DFT results

UGeO4 (I41/amd); PBEsol; a-axis lattice constant 7.035 Å; cell length c 6.523 Å; calculated density 7.708 g/cc; average nearest-neighbor distance 1.849 Å
Ti15In6Bi2As (Fmmm); OFR2; N(E) within ~0.4 eV of EF 0.892 states/eV per atom